Simulation summary

crystal	space group	system	method	remark	result
Ba2HfSnSe6	P-3m1	-	PBEsol	-	density 6.314 g/cc; average nearest-neighbor distance 2.844 Å; unit cell dimension a 7.131 Å; c-axis lattice parameter 6.245 Å; average of the 6 shortest interatomic distances from the Sn site 2.677 Å
MoTeSe	R3m	under biaxial strain of +1% in the (0001) plane	PBE+D3(BJ)	-	theoretical lowest direct bandgap 1.276 eV
TaNbVN3	Pm	under biaxial strain of +1.2% in the (100) plane	r2SCAN	-	theoretical band gap E_g 0.00 eV
Ba2SrTi3O9	P4/mmm	-1% axial strain in the [001] direction	r2SCAN	-	theoretical band gap E_g 2.18 eV
Na4Br3Cl	Pm-3m	under biaxial strain of -1% in the (001) plane	HSE06@PBE	-	theoretical lowest direct bandgap 5.617 eV
Pt4Pd3NiSi8	Pm	+2% biaxial strain in the (001) plane	MACE-MPA-0 (machine-learned potential)	-	strain energy per atom 9.261 meV/atom; average in-plane normal stress (+ tensile, − compressive) 4.898 GPa
Ga2AlP3	P3m1	P3m1 ordering, 33% unlike pairs	GFN1-xTB (tight binding)	-	atomic volume 22.1 Å3/atom
TiWO4	Pc	-	PBEsol	doubtful: it includes the strain energy of another functional's geometry	heat of formation -2.48 eV atom⁻¹